Ce(111) bonded to β-YF3-structured YF3(111) by r2SCAN+rVV10 with HSE06 band edges => electron injection barrier 2.83 eV
Mo2C/SiGe(110) stack by r2SCAN with HSE06 band edges (remark: this method failed its lab check) => electron injection barrier 0.65 eV, hole injection barrier 0.38 eV
Pt(001) bonded to TiO2(110) (brookite type) by r2SCAN+rVV10 with HSE06 band edges => electron injection barrier 0.89 eV; vs experiment: Pt on TiO2 (rutile): Schottky barrier for electrons = 0.5 eV (n-type, in air)
D0a Cu3Al(100) contact to rhombohedral InSe(0001) by r2SCAN+rVV10 with HSE06 band edges (remark: this method failed a lab check: a barrier's change between two metals on one substrate) => electron injection barrier -0.13 eV, hole injection barrier 1.26 eV
cubic NbO(100) contact to cubic Li2AgSb(100) by r2SCAN+rVV10 with HSE06 band edges (remark: this method failed a lab check: a barrier's change between two metals on one substrate) => electron injection barrier 0.98 eV, hole injection barrier -0.31 eV
rhombohedral HgIn(01-12) contact to rhombohedral BaTiF6(01-12) by r2SCAN+rVV10 with HSE06 band edges (remark: this method failed a lab check: a barrier's change between two metals on one substrate) => electron injection barrier 0.53 eV, hole injection barrier 6.10 eV
hexagonal CrSb(0001) contact to monoclinic CaTiSiO5(100) by r2SCAN+rVV10 with HSE06 band edges (remark: this method failed a lab check: a barrier's change between two metals on one substrate) => electron injection barrier 0.48 eV, hole injection barrier 4.25 eV
Ru(0001) bonded to rock salt-structured KCl(001) by r2SCAN+rVV10 with HSE06 band edges => electron injection barrier 2.75 eV
Ca(001) bonded to matlockite-structured LaOBr(001) by r2SCAN+rVV10 with HSE06 band edges => electron injection barrier 0.42 eV
tetragonal FePt(001) contact to tetragonal AlGaAs2(112) [zincblende (110)] by r2SCAN+rVV10 with HSE06 band edges (remark: this method failed a lab check: a barrier's change between two metals on one substrate) => electron injection barrier 0.85 eV, hole injection barrier 0.90 eV
Mo(110) on CaO(110) (rock salt structure) by r2SCAN+rVV10 with HSE06 band edges => electron injection barrier 1.63 eV
NiSb2/AlGaN2(10-10) stack by r2SCAN with HSE06 band edges (remark: this method failed its lab check) => electron injection barrier 1.98 eV, hole injection barrier 2.21 eV
Gd3Si5/Si(110) stack, with As segregated at the interface by r2SCAN with HSE06 band edges (remark: this method failed its lab check; 4f levels left out) => electron injection barrier 0.25 eV, hole injection barrier 0.87 eV
HfGa3/Ge(110) stack by r2SCAN with HSE06 band edges (remark: this method failed its lab check) => electron injection barrier 0.51 eV, hole injection barrier 0.14 eV
H as an interstitial at the interface of C54-TiSi2(010) on Si(001), 1.35×10¹⁴ per cm² by r2SCAN meta-GGA (remark: an idealized interface; this method failed its lab check) => electron SBH 0.23 eV, Schottky barrier height for holes 0.55 eV
orthorhombic ScSi(111) contact to hexagonal CdSe(11-20) by r2SCAN+rVV10 with HSE06 band edges (remark: this method failed a lab check: a barrier's change between two metals on one substrate) => electron injection barrier -0.11 eV, hole injection barrier 1.56 eV